DFT results

DFT-r2SCAN run on PdHf8Ti15O48 (space group Cm) finished: magnetization M = 0.00 μB per atom
DFT-r2SCAN run on GdYFeSc3O6(O2)3 (space group P1) (remark: the magnetic order is undecided) finished: magnetization M = 0.11 μB per atom
r2SCAN+rVV10 run on Mg2Be2Te3Se (space group C2) finished: magnetization M = 0.00 μB per atom
DFT-r2SCAN run on Ca2CoFeO5 (space group Ima2) finished: magnetization M = 0.00 μB per atom
DFT-r2SCAN run on KLi5Nb6O12 (space group R-3m) finished: magnetization M = 0.00 μB per atom
DFT-r2SCAN run on ZnBePN3 (space group Cc) finished: magnetization M = 0.00 μB per atom
DFT-r2SCAN run on WRe7 (space group Fm-3m) finished: magnetization M = 0.00 μB per atom
HSE06+D3 run on YCd(OH)3Cl2 (space group P21/m) finished: magnetization M = 0.00 μB per atom
DFT-r2SCAN run on LiBO2 (space group P3121) finished: magnetization M = 0.00 μB per atom
DFT-r2SCAN run on Ta3Co8Ni (space group P4/mmm) finished: magnetization M = 0.37 μB per atom
DFT-r2SCAN run on BaPtGe (space group P-6m2) finished: magnetization M = 0.06 μB per atom
DFT-r2SCAN run on Hf2ZrC3 (space group P-3m1) finished: magnetization M = 0.00 μB per atom